{"compound": "RbLiF2", "space_group": "I-42d", "method": "hybrid DFT (HSE06)", "computed band gap [eV]": 8.67}
{"compound": "PdRb₂As₂", "space_group": "Cmcm", "method": "an optimally tuned hybrid with spin-orbit coupling", "computed band gap [eV]": 1.79}
{"compound": "HgPbO₂", "space_group": "R-3m", "method": "hybrid DFT (HSE06)", "computed band gap [eV]": 2.00}
{"compound": "B4 magnesium selenide", "method": "hybrid DFT (HSE06)", "computed band gap [eV]": 3.69, "measured": "MgSe (zinc blende, F-43m): band gap = 4.05 eV (300 K)"}
{"compound": "uranium monosilicide", "space_group": "Pnma", "system": "no spin", "method": "DFT (r2SCAN)", "computed band gap [eV]": 0.00}
{"compound": "TbNaO₂", "space_group": "R-3m", "method": "hybrid DFT (HSE06)", "remark": "4f levels left out", "computed band gap [eV]": 5.96}
{"compound": "CrCa₃N₃", "space_group": "Cmcm", "method": "hybrid DFT (HSE06)", "computed band gap [eV]": 1.64}
{"compound": "Co₄KO₈", "space_group": "P2₁/m", "method": "hybrid DFT (HSE06)", "computed band gap [eV]": 1.51}
{"compound": "Mn₅C₂", "space_group": "C2/c", "method": "DFT (r2SCAN)", "computed band gap [eV]": 0.00}
{"compound": "Na₂KSb", "space_group": "Fm-3m", "method": "hybrid DFT (HSE06)", "computed band gap [eV]": 1.41, "measured": "band gap = 1.0 eV (cubic, p-type photocathode)"}
{"compound": "Rb2BaAs2", "space_group": "P63/mmc", "method": "hybrid DFT (HSE06)", "computed band gap [eV]": 0.76}
{"compound": "TiThGeO₆", "space_group": "Cm", "method": "hybrid DFT (HSE06)", "computed band gap [eV]": 5.07}